vdW-DF gives a neutral Al vacancy (7-fold site) in LaY2Cu2Al7 (space group C2/m, No. 12) (supercell of 36 atoms) a density of states within about 0.4 eV of the Fermi level of 0.458 states/eV per atom.
HSE predicts that a neutral Sn-on-Ag antisite (next to 10 Ag and 2 Sn) in Ag7Sn (space group Fm-3m) (32-atom cell) has a density of states within about 0.4 eV of the Fermi level of 0.242 states/eV per atom.
BEEF-vdW gives a neutral Zn vacancy in VPd9Zn2 (space group P4/mmm, No. 123) (supercell of 48 atoms) a density of states within about 0.4 eV of the Fermi level of 0.949 states/eV per atom.
BLYP predicts that vanadium on the Ti site in delta′-dititanium nitride (V doping level: 25%) has a density of states within about 0.4 eV of the Fermi level of 0.589 states/eV per atom.
GFN1-xTB (tight binding) predicts that a neutral Zr vacancy in Zr2AgS4 (space group I41/amd, No. 141) (supercell of 28 atoms) has a density of states within about 0.4 eV of the Fermi level of 0.331 states/eV per atom.
sX-LDA gives Zr3PdAl3Ge2 (space group P31m, No. 157) a density of states within about 0.4 eV of the Fermi level of 0.545 states/eV per atom.
HSEsol gives PtPd3 (space group I4/mmm, No. 139) a density of states within about 0.4 eV of the Fermi level of 1.260 states/eV per atom.
OFR2 gives Sn6AsTe3S2 (space group C2/m, No. 12) a density of states within about 0.4 eV of the Fermi level of 0.320 states/eV per atom.
HSE gives SrLaSi3 (space group Cmcm, No. 63) a density of states within about 0.4 eV of the Fermi level of 0.443 states/eV per atom.
GGA-PBEsol predicts that a neutral Ca vacancy in CaMnNiP2 (space group I-4m2, No. 119) (supercell of 25 atoms) has a density of states within about 0.4 eV of the Fermi level of 0.613 states/eV per atom.
TM predicts that a neutral Pt interstitial in Ca3Pt2Ge3 (space group P21/m) (32-atom cell) has a density of states within about 0.4 eV of the Fermi level of 0.479 states/eV per atom.
HSEsol predicts that TaNbV2N4 (space group P-6m2, No. 187) has a density of states within about 0.4 eV of the Fermi level of 0.186 states/eV per atom.
GGA-PBEsol predicts that NbW3Al2N6 (space group P1, No. 1) (remark: doubtful: it relaxed to a cell whose proportions differ from the given one's by over 8%) has a density of states within about 0.4 eV of the Fermi level of 0.407 states/eV per atom.
TM predicts that Ta substituting for V in VMo2S4 (space group P-1) (1 in 4) (remark: doubtful: the cells may differ in a second way, such as a distortion that only some of them made, so their differences needn't come from the stated change) has a density of states within about 0.4 eV of the Fermi level of 0.444 states/eV per atom.
r2SCAN+rVV10 gives a neutral N vacancy in Ti6CN (space group P-31c) (48-atom cell) a density of states within about 0.4 eV of the Fermi level of 0.867 states/eV per atom.
HSE gives a neutral N vacancy in Hf4ZnAlN2 (space group P-6m2, No. 187) (supercell of 32 atoms) a density of states within about 0.4 eV of the Fermi level of 0.331 states/eV per atom.
TASK gives a neutral Sn-on-Ta antisite in Ti3TaSn2 (space group P-3m1, No. 164) (supercell of 54 atoms) a density of states within about 0.4 eV of the Fermi level of 0.715 states/eV per atom.
mBEEF predicts that Zr4Ga2BC (space group P2/m, No. 10) has a density of states within about 0.4 eV of the Fermi level of 0.463 states/eV per atom.
GGA-PBEsol predicts that Cd on the Ga site in L12 Fe3Ga (space group Pm-3m, No. 221) (1 out of 8) has a density of states within about 0.4 eV of the Fermi level of 0.720 states/eV per atom, a spin polarisation near the Fermi level of -15.95 %, a net spin moment of the cell of 55.24 μB and a largest spin moment on one atom of 2.383 μB.
WC predicts that SrPdZnGe2 (space group I-4m2, No. 119) has a density of states within about 0.4 eV of the Fermi level of 0.332 states/eV per atom.
LDA gives CuIr2Al4 (space group P4/mmm, No. 123) a density of states within about 0.4 eV of the Fermi level of 0.364 states/eV per atom.
HSE predicts that Fe on the Co site in Ta9Co2S6 (space group P-62m, No. 189) (1 out of 4) has a density of states within about 0.4 eV of the Fermi level of 0.375 states/eV per atom.
v2-sregTM predicts that Si2CGe (space group Pmc21, No. 26) has a density of states within about 0.4 eV of the Fermi level of 0.083 states/eV per atom.
GGA-PBEsol gives La on the Sr site in Sr2Pd4InAs3 (space group C222, No. 21) (1 out of 6) a density of states within about 0.4 eV of the Fermi level of 0.529 states/eV per atom.